With r²SCAN on a learned potential's geometries, we obtain for an extra F atom in amorphous W36Si14N50 (mean over cells) (remark: an unconverged hop may be higher; a learned potential made the glass) an average hop length on the easiest percolating route of 1.7 Å.

With r²SCAN on a learned potential's geometries, we obtain for one helium atom introduced into the amorphous MoN structure (average over simulation cells) (remark: an unconverged hop may be higher; the chain of hops may not join up in DFT; a lower path may have been missed; a learned potential made the glass) an average hop length on the easiest percolating route of 2.0 Å.

Calculations on an extra N atom in amorphous Ru70Ta30 (mean over cells) with r²SCAN on a learned potential's geometries (remark: a learned potential made the glass) yield an average hop length on the easiest percolating route of 1.3 Å.